DFT results

rev-vdW-DF2//r²SCAN+rVV10 run on Si2H6 adsorbed on Si(100)-(2×1), with one OH and one H on each dimer, and every OH on the same side of the row, coverage 0.85 per nm², reacted: split into SiH3 (on Si) and SiOH4 (with OH from the surface, unbound), 1 Si-Si bond opened (remark: not checked against measurements; other products may be lower) finished: reactive adsorption energy E_ads vs. gas-phase adsorbate (more negative = stronger binding) = -0.84 eV